Formula; System; Theory; Remark; Et − Ev (+1/0), Ge [eV]; Et − Ev (0/-1), Ge [eV]
interstitial H near the interface of GeO2 on Ge(110); 2.4 Å into the Ge from interface 2, bonded to 2 Ge at charge +1, bonded to 1 Ge at charge -1; HISS; "one site in one model; a metastable level in HSE06; the same calculation in HSE06 missed its lab check"; 0.93; 0.33